Calculated properties

- rhombohedral Na$_{3}$Y$_{3}$PaSe$_{8}$ (space group No. 166): r2SCAN+rVV10 energy above hull 23 meV/atom, cohesive energy 4.89 eV/atom, density 4.92 g/cm³, formation energy with spin-orbit coupling -1.900 eV/atom